Simulation summary

crystal & symmetry & functional & V/N [Å³/atom] \\
\hline
Tl2BaS2 & R-3m & r2SCAN+rVV10+SOC & 30.6 \\
NiBaSb & P213 & DFT-PBEsol & 26.5 \\
GaZnRh4Sc2 & P4/mmm & DFT-r2SCAN & 14.9 \\
NbTa3C2N2 & Pmm2 & DFT-r2SCAN & 11.1 \\
Ga3Al5Cd6Pt2Sr4 & Fmm2 & PET-MAD-S 1.6 (machine-learned potential) & 22.8 \\
TiVMoPt & F-43m & DFT-PBEsol & 14.4 \\
In6Te3SeS4 & P1 & PET-OMat-S (machine-learned potential) & 26.9 \\
Pt4MoV & Pmmm & PET-OMat-S (machine-learned potential) & 15.0 \\